According to ωB97M-V/SMD//B3LYP-D4, the aqueous cleavage of the Si-N bond of SiF3-NHSi(CH3)3 (a cluster model of SiCN) by H3PO4 (3 further explicit waters, etchant at 1 mol/L, associative path) (remark: this method missed its lab check; no saddle was found, so a constrained structure stands in for it) has a Gibbs energy of the fifth transition state relative to the separated reactants (Si-N breaks, 25 °C) of 27.0 kJ/mol.